Crystal	Symmetry	System	Method	Remark	Result
splitting of Si(CH₃)₂(NH₂)-NHSiH₃ (model cluster for SiCN) at its Si–N bond by the OH⁻ anion together with the N(CH₃)₄⁺ cation in aqueous medium	-	3 extra explicit H2O, [preassociated etchant] = 1 M, associative mechanism	r2SCAN-D4/SMD//B3LYP-D4	this method missed its lab check; ωB97M-V's Si-N barriers are far below those from measured etch rates	Δ‡G at 25 °C (greatest increase from the reactants or any preceding local minimum) 74.0 kJ mol⁻¹; per-bond log10 TST rate (rate in s⁻¹) for 1 M preassociated etchant at T = 25 °C -0.2
zinc-blende GaAs	F-43m	Sn on Ga's site next to interstitial H, charge +1, spin 1/2, about C3v symmetry, nucleus: As with 3 Ga at 2.47 Å and 1 Sn at 2.60 Å, 2.6 Å from the atom with the most spin, mean of 3 alike	hybrid DFT (HSE06)	this charge is never the stable one	CQ(⁷⁵As) 66.1 MHz; ηQ 0.04; Voronoi spin population of the atom 0.073 electrons; PAW-sphere s spin population of the atom 0.002 electrons; spin-up minus spin-down p occupation in the atom's PAW sphere 0.037 electrons; Nd↑ − Nd↓ in the atom's PAW sphere 0.001 electrons
fluorine-passivated α-Al₂O₃(0001) with 15.3 fluorine atoms per nm²	-	ligand transfer F* + Ga(NMe2)3 → NMe2* + GaF(NMe2)2, which hands NMe2 to a top Al atom (originally bonded to 3 O and 3 F), in-plane supercell area: 1.37 nm2	ωB97M-V//r2SCAN+rVV10	not checked against measurements; a surface atom is also pulled from its site; the product has a lower form	reaction energy ΔE = E(separated products) − E(separated reactants) 2.68 eV
fluorinated (-111) face of monoclinic-phase HfO₂ carrying 18.3 fluorine atoms per square nanometer	-	C atom (bonded to 3 H and N; 1.7 Å above the adsorbate-free surface's top heavy atom) of intact adsorbed HfCp(NMe2)3, coverage = 0.76/nm2	HSE06 ΔSCF on r2SCAN+rVV10 geometries	its lab check passed, but had no case like this; the surface is metastable, as it has a lower form; a bond of the surface opens	BE(C 1s) relative to E_vac of the surface prior to adsorption (single-line experimental calibration) 291.51 eV
4H-carborundum	-	Al(C) center, at a hexagonal (h) C lattice site, total spin moment 1 μB in the 0 charge state and 0 μB in the -1 charge state, a metastable rather than ground state in the -1 charge state	HISS	the same atoms are lower as another defect; such values missed their lab check	reorganisation energy λ for q = 0, starting at the q = -1 equilibrium geometry 0.41 eV; SHR in charge state 0, from the geometry of charge state -1 5.7; ħΩ (charge 0, 0/-1 configuration coordinate) 63 meV; reorganisation energy λ for q = -1, starting at the q = 0 equilibrium geometry 0.42 eV; SHR in charge state -1, from the geometry of charge state 0 5.7; ħΩ (charge -1, 0/-1 configuration coordinate) 67 meV
O dangling bond (backed by one Si) with added H near the interface of amorphous SiO2 on monolayer MoS2	-	0.5 Å deep in a-SiO₂, measured from interface 1	r2SCAN+rVV10	one site in one model; includes a wider rearrangement of the stack; a lower structure may be missing; the same calculation in HSE06 missed its lab check	binding energy (positive if bound) relative to interstitial H 5.1 Å into the amorphous SiO2 (Fermi level at the VBM of monolayer MoS2) 1.83 eV
monoclinic zirconium(IV) oxide	-	nearest-neighbor Ta(Zr)–Si(Zr) pair, charge 0, spin 1/2, about C1 symmetry, nucleus: Si with 3 O at 1.66 to 1.69 Å, part of the defect and with the most spin	hybrid DFT (HSE06)	this charge is never the stable one	Voronoi spin population of the atom 0.611 electrons; PAW-sphere s spin population of the atom 0.174 electrons; spin-up minus spin-down p occupation in the atom's PAW sphere 0.174 electrons; Nd↑ − Nd↓ in the atom's PAW sphere 0.007 electrons
Ga-site vacancy close to the Al₂O₃/In₀.₅Ga₀.₅As(001) interface (As-terminated substrate)	-	interface 2 (lower, As-terminated In₀.₅Ga₀.₅As (001) vs Al₂O₃), 8.4 Å into In₀.₅Ga₀.₅As, site with 4 As bonds	TASK	one site in one model; the defect moves or rebonds away from this site; not converged with the cell's size; the same calculation in HSE06 missed its lab check	effective correlation energy U (negative for negative-U behavior), charge state 0 -0.27 eV
Sc(Me-amd)Cp2 adsorbed on Al/Sc-terminated Al3Sc(111) precovered with 6.9 CH3 per nm²	-	2.03 nm² cell, Me-amd: N,N'-dimethylacetamidinate	RPBE//rev-vdW-DF2	the same calculation in rev-vdW-DF2 missed its lab check on clean surfaces; it binds differently on the clean surface	weakening of adsorption relative to the clean surface (positive if weaker) 0.30 eV
the transition state of the gas-phase ligand exchange Pt(CH2CHCH2)2 + SiCl(CH3)3 → Pt(CH2CHCH2)Cl + Si(CH2CHCH2)(CH3)3	-	singlet path, step 1 of 2	ωB97X-D3(BJ)	-	scissile Pt–C bond distance 2.09 Å; Pt-C Mayer bond order (bond broken by the reaction) 0.84; scissile Si–Cl bond distance 2.28 Å; Si-Cl Mayer bond order (bond broken by the reaction) 0.74; d(Pt–Cl) for the bond formed by the reaction 2.38 Å; MBO(Pt–Cl) for the bond formed during the reaction 0.41
ZrC	Fm-3m	in shear on (111) along [11-2], other stresses relaxed	RPBE	past the first instability in r2SCAN	true (Cauchy) shear stress when sheared by 38.5% 44.2 GPa; true (Cauchy) shear stress when sheared by 42% 44.7 GPa; true (Cauchy) shear stress when sheared by 45.5% 44.5 GPa; true (Cauchy) shear stress when sheared by 49% 43.5 GPa
amorphous In-Zn oxide (In:Zn = 2:1)	-	O atom (neighbours Zn at 1.90 Å (which has 4 O), In at 2.18 Å (5 O), In at 2.22 Å (6 O), In at 2.40 Å (6 O)), defect-free, quenched sample 7	LAK ΔSCF on r2SCAN geometries	not checked against measurements; a learned potential made the glass	EB(O 1s) − ⟨EB(O 1s, defect-free film)⟩ 0.45 eV
rutile tin(IV) oxide	P4₂/mnm, tetragonal	Bi(Sn) center, total magnetization (μB): 1 for q = 0, 0 for q = -1	HISS	this method missed its lab check	(0/-) charge transition level above the VBM 3.06 eV; (0/-) charge transition level below the CBM 0.99 eV
aluminium arsenide	-	Al(As) center, total magnetization (μB): 1 for q = -1, 0 for q = -2	DD-r2SCAN	-	mass-weighted displacement ΔQ between charge states -1 and -2 2.50 amu^½ Å; maximum displacement of any atom between the q = -1 and q = -2 geometries 0.14 Å
interstitial F atom in the subsurface layers of the Co/Si-terminated CoSi(100) slab	-	areal fluorine concentration 1.3 nm⁻², lowest-energy configuration with the atom in the first 2.15 Å below the surface	BEEF-vdW on rescaled rev-vdW-DF2 geometries	the same calculation in rev-vdW-DF2 missed its lab check on pure metals	energy relative to the adsorbed state F* 5.26 eV
interstitial H near the interfaces of the ZrO₂/SiO₂/Si(001) structure	-	first SiO₂/ZrO₂ interface (no. 2), 0.7 Å into the amorphous SiO₂, 1 O bonding in the +1 charge state, 1 Zr bonding in the -1 charge state	hybrid DFT (HSE06)	one site in one model; one charge is only metastable; the H stays a proton, with its electrons on the stack's own atoms; this method missed its lab check; includes rebonding	mass-weighted displacement ΔQ between charge states +1 and 0 9.9 amu^½ Å